Computed values

With DFT-PBEsol, we obtain for Cs2NaAsCl6 (space group Fm-3m) (remark: without LO-TO splitting) a highest zone-center phonon of 278 cm⁻¹.
Calculations on ScPtGa (space group P63/mmc) (on the lattice of TiPtGa) with DFT-r2SCAN (remark: without LO-TO splitting) yield a highest zone-center phonon of 331 cm⁻¹.
With DFT-PBEsol, we obtain for MoRu2RhAl2 (space group P4mm) (remark: without LO-TO splitting) a highest zone-center phonon of 344 cm⁻¹.
Calculations on TiV2Cr (space group P4/mmm) with DFT-r2SCAN (remark: without LO-TO splitting) yield a highest zone-center phonon of 284 cm⁻¹.